First-principles data

Crystal & Symmetry & System & Method & Remark & Result \\
\hline
monoclinic V3Ba2O9 & P21 & Nb atom occupying a vanadium lattice site (site 3 of 3), 1 in every 6 substituted & r²SCAN+D3(BJ) & - & theoretical energy gap between occupied and unoccupied states 0.594 eV \\
tetragonal Ru2Ta & I41/amd & - & HSE06 & - & theoretical band gap 0.00 eV \\
triclinic AlGaSTeSe & P1 & - & r2SCAN & - & effective mass of electrons 0.50 mₑ \\
In2PAs & Pmc21 & (010) surface, 21.9 Å film & MACE-MPA-0+D3(BJ) (machine-learned potential) & - & E_surf 0.64 J m⁻² \\
B20 NiSi & - & Cd atom occupying a Si lattice site, 1 in every 16 substituted & HISS & - & density of states within about 0.4 eV of the Fermi energy 0.206 states/eV per atom \\
Zr3CoSi2 & Pnma & (100) surface, 10.5 Å film & GAM & - & vacuum work function 3.85 eV \\
Pd2AuAgSn4 & P2/m & neutral Au-on-Ag antisite, 32-atom cell & r²SCAN+SOC & - & density of states within about 0.4 eV of the Fermi energy 0.352 states/eV per atom \\
tetragonal Al6AgSr & P4/mmm & neutral Sr vacancy, 32-atom supercell & vdW-DF2 & - & density of states within about 0.4 eV of the Fermi energy 0.290 states/eV per atom \\
tetragonal AlInSr6 & I4/mmm & - & HSE06 & - & density of states within about 0.2 eV of the Fermi energy 0.728 states/eV per atom \\
monoclinic In3BiSb2Te9 & Cm & 2D form, 2L & rev-vdW-DF2 & doubtful & VBM depth below vacuum 5.15 eV \\
tetragonal Ir8La4Si7Ge & I-42m & - & PBEsol & - & theoretical band gap 0.00 eV \\
tetragonal NiCaSi3 & I4mm & neutral Ni vacancy, supercell size: 25 atoms, reference: pure elements & MS-B86bl & doubtful: it includes the strain energy of another functional's geometry & E_form 2.51 eV \\
orthorhombic CuNiRuTa & Pmmm & Sc atom occupying a Ta lattice site, 1 in every 8 substituted & r2SCAN & - & density of states within about 0.4 eV of the Fermi energy 0.370 states/eV per atom \\
tetragonal Ni2PdPtFe2 & P4/mmm & - & HSE06 & doubtful: it includes the strain energy of another functional's geometry & ΔEf -0.23 eV/atom \\
tetragonal In2Ba3O5Se & P4/mmm & neutral Ba interstitial, 33-atom supercell & TPSSh & - & theoretical width of the largest electronic gap close to EF 1.269 eV; theoretical energy gap between occupied and unoccupied states 0.668 eV \\
θ-TaN & P-6m2 & Zn atom occupying a Ta lattice site, 1 in every 18 substituted & PET-OMAD-S (machine-learned potential) & - & substitution energy 3.03 eV \\